LDA gives F_{i}[0] in Ga5As3Sb2 (Cm, monoclinic) (vs. pure elements, 30 atoms/cell) (remark: doubtful: it includes the strain energy of another functional's geometry) a defect formation energy of -2.37 eV.
PBEsol predicts that V_{Sb}[0] in Sr4Bi2Sb (I-42d, tetragonal) (vs. pure elements, 28 atoms/cell) has a defect formation energy of 0.89 eV.
optB88-vdW predicts that V_{Se}[0] (site 1 of 3) in Ba2HfSe4 (P21/m, monoclinic) (vs. pure elements, 28 atoms/cell) (remark: doubtful: it includes the strain energy of another functional's geometry) has a defect formation energy of 4.57 eV.
HSE06 gives a neutral Ca vacancy (5-fold site) in Ca4ZnSn2 (R-3m) (28-atom cell, from the pure elements) (remark: doubtful: it includes the strain energy of another functional's geometry) a defect formation energy of 1.50 eV.
r²SCAN+rVV10 gives V_{Fe}[0] (site 3 of 4) in Hf3Fe8Ga (Cm, monoclinic) (vs. pure elements, 36 atoms/cell) (remark: doubtful: it includes the strain energy of another functional's geometry) a defect formation energy of 2.89 eV.
r2SCAN predicts that V_{Ni}[0] (site 1 of 3) in La2Ni4GeSi3 (P-4m2, tetragonal) (vs. pure elements, 30 atoms/cell) has a defect formation energy of 1.57 eV.
HSE06 gives a neutral Ru-on-Al antisite (next to 6 Al and 8 Ru) in Ru3PdAl4 (Pmmm) (32-atom cell, from the pure elements) (remark: doubtful: it includes the strain energy of another functional's geometry) a defect formation energy of 3.10 eV.
PBEsol predicts that a neutral Cd vacancy in Rb2Cd2OSe2 (C2/m) (28-atom cell, from the pure elements) has a defect formation energy of 3.46 eV.
r2SCAN gives Te_{Se}[0] in Fr3TeSe (P-6, hexagonal) (vs. pure elements, 30 atoms/cell) a defect formation energy of 0.23 eV.
BLYP predicts that V_{Bi}[0] (5-fold site) in a sheet of bismuth telluride (bismuth-rich, 30 atoms/cell) (remark: doubtful: it includes the strain energy of another functional's geometry) has a defect formation energy of 1.75 eV.
HSE06 predicts that Si_{i}[0] in La6SiP2S3 (C2/m, monoclinic) (vs. pure elements, 36 atoms/cell) (remark: doubtful: it includes the strain energy of another functional's geometry) has a defect formation energy of 1.60 eV.
PBEsol gives a neutral Cl vacancy in MgMnBi2S4Cl2 (C2/m) (30-atom cell, from the pure elements) (remark: not the ground state) a defect formation energy of 3.29 eV.